DFT results

formula	symmetry	case	theory	remark	result
beta-tin silicon	-	point defect In_Si, sublattice concentration 1/48	LDA	-	DOS within ~0.4 eV of EF 0.376 states/eV per atom
CrAgSeTe	Cm, monoclinic	-	LDA	-	lattice constant a 6.535 angstrom; b-axis length 3.773 angstrom; lattice parameter c 7.347 angstrom; calculated density 7.035 g/cm^3; ⟨dNN⟩ 2.590 angstrom; average distance between Se and its 6 nearest neighbours 2.616 angstrom
Ga2TeSe	P63mc	sheet, 4 layers	r²SCAN+D3(BJ)	doubtful	electron affinity (EA) 5.0 eV
CdHgTe2	Pmc21	(110) surface, 4.0 Å film	PBEsol	-	E_surf 0.2 J/m²
SnZrHfSe₆	-	point defect Hf_Zr⁰ in a sheet, 36-atom supercell	HSE06@PBE	-	computed E_LUMO − E_HOMO 0.917 eV
HfTi₂CN₂	Imm2, orthorhombic	point defect Pb_Ti (site 2 of 2), sublattice concentration 1/10	PET-MAD-S 1.6 (machine-learned potential)	-	substitution energy E_sub 7.8 eV
Ge₅Si₇	P1, triclinic	-	GFN1-xTB (tight binding)	-	computed max. energy gap near EF 0.278 eV; computed E_LUMO − E_HOMO 0.278 eV
ordered W₀.₅Mo₀.₅O₂	Cm, monoclinic	-	LDA	-	hole effective mass (harmonic mean over directions) 0.455 m₀